DFT results

Calculations on Hf5Sb4 (space group I4/m) with SCAN (remark: doubtful: it includes the strain energy of another functional's geometry) yield an energy of formation of -0.43 eV/atom.
Calculations on Cu4I3Cl (space group P-43m) (-0.5% (001) biaxial strain) with GLLB-SC yield a mean electron mass of 0.21 m_e.